Computed values

Formula	Space group	Theory	K0 [GPa]
Na₃Mg₃Hf₇TaN₁₄	R3, rhombohedral	r²SCAN	190
Rh₂Si	Fm3̄m, cubic	GGA-PBEsol	229
Y3HfPt4PbBi3	P-42m	r²SCAN	103
Fe₃V₂O₈	Cmc2₁, orthorhombic	r2SCAN+U	156